crystal	symmetry	system	functional	surface energy [J/m^2]
GaCuMn(11-20)	P-6m2, #187	t_film = 6.1 Å	PET-OMat-S (machine-learned potential)	1.34